Computed values

According to TASK, substitutional nitrogen (N_O) with additional fluorine near the a-SiO$_2$/a-InGaZnO$_4$ heterointerface (1.3 Å from interface 1 on the amorphous InGaZnO$_4$ side) (remark: one site in one model; a metastable level in HSE06; the glass itself may hold the carrier; includes a wider rearrangement of the stack; its depth differs with its charge; the same calculation in HSE06 missed its lab check) has a transition level above valence band of amorphous InGaZnO4 (0/-1) of 0.42 eV. At the HISS level, substitutional aluminum (Al_Ga) with additional fluorine near the a-HfO$_2$/a-InGaZnO$_4$ heterointerface (1.0 Å from interface 1 on the amorphous InGaZnO$_4$ side) (remark: one site in one model; the glass itself may hold the carrier; the passivant doesn't stay bonded at the defect; includes a wider rearrangement of the stack; involves a charge at which the stack's own anions bond to each other; the same calculation in HSE06 missed its lab check) shows a transition level above valence band of amorphous InGaZnO4 (+1/-1) of 2.62 eV.